DFT results

Task: estimate the BEEF-vdW result for trigonal Ni3Sn4 [P-3m1] (remark: doubtful: the average over energy may be far from the value at the Fermi level itself, and can even change the other way).
Answer: electronic density of states near the Fermi level (within about 0.2 eV) 0.486 states/eV per atom

Task: estimate the HSE result for trigonal GaAl2As3 [P3m1].
Answer: formation energy from the elements -0.58 eV/atom

Task: estimate the DFT-LDA result for monoclinic Y4Co2InGa3 [Cm] (under uniaxial strain of +3% in the [010] direction).
Answer: electronic density of states near the Fermi level (within about 0.2 eV) 0.970 states/eV per atom

Q: What does AM05 give for orthorhombic BaMg2O3 [Immm]?
A: The computed band-gap energy is 3.19 eV.

Q: What does PET-OMat-S (machine-learned potential) give for hexagonal U2Mn [P6/mmm] (remark: without LO-TO splitting)?
A: The top zone-centre optical mode is 180 cm-1.

Q: What does r²SCAN give for hexagonal ZrPo [P63/mmc]?
A: The bulk modulus B is 82 GPa.

Q: What does SevenNet-l3i5 (machine-learned potential) give for tetragonal Hf2VAl [P4/mmm]?
A: The atomic volume is 18.1 Å³/atom.

Q: What does PET-OMat-S (machine-learned potential) give for CdI2-type PdTe2 ((10-10) biaxial strain, ε = +3%)?
A: The strain energy per atom is 10.61 meV/atom and the average in-plane stress (tensile positive) is 2.193 GPa.